Simulation summary

Task: estimate the rMS-RPBEl result for Y2Pt3AgGe4 in P-4m2.
Answer: density of electronic states g(E) within roughly 0.4 eV on either side of the Fermi level 0.411 states/eV per atom

Q: What does DFT-r2SCAN give for N_O in Sr3CaIrO6 in R-3c (1 in 24) (remark: doubtful: the cells may differ in a second way, such as a distortion that only some of them made, so their differences needn't come from the stated change)?
A: The substitutional energy is 3.58 eV.

Q: What does DFT-PBEsol give for Na_Fe in rhombohedral BiFeO3 (1 in 8)?
A: The M_tot per cell is 3 μ_B and the largest on-site spin moment is 3.536 μ_B.

Q: What does DFT-r2SCAN give for the (11-20) facet of Mg4IrPtAl2 in P-6m2 (4.3 Å film)?
A: The WF is 3.73 eV.

Q: What does DFT-r2SCAN give for the (10-11) surface of BaGa3 in P63/mmc (7.3 Å film)?
A: The mean NN distance is 2.814 Å, the separation of the film's two opposite outermost atomic planes is 5.978 Å and the minimum atomic pair distance r_min is 2.593 Å.

Q: What does PBEsol+SOC give for the (0 1 0) facet of Sr2GdO4 in Pbam (5.0 Å film)?
A: The WF is 4.01 eV.

Q: What does HISS give for the (010) surface of Ti2TaAl3 in Cmmm (5.9 Å film)?
A: The density of electronic states g(E) within roughly 0.2 eV on either side of the Fermi level is 0.823 states/eV per atom.

Task: estimate the DFT-PBEsol result for the (0 1 0) facet of Cu5Sb in C2/m (3.7 Å film).
Answer: surface energy 1.28 J/m2

Q: What does r2SCAN+rVV10 give for Ge substituting for O (site 2 of 2) in ramsdellite TiO2 in Pnma (1 in 16)?
A: The M_tot per cell is 2 μ_B and the largest on-site spin moment is 0.403 μ_B.

Task: estimate the DFT-PBEsol result for Ni9Ga3B2C in P-3m1.
Answer: atomic volume 10.6 Å³/atom

Q: What does vdW-DF-cx give for V_Au^0 in Ta4AuSiC2 in P-6m2 (32-atom cell, from the pure elements) (remark: doubtful: it includes the strain energy of another functional's geometry)?
A: The ΔEf is 2.67 eV.

Q: What does HSE03 give for Hf3Cu4Si2 in P-62m?
A: The computed band gap is 0.00 eV.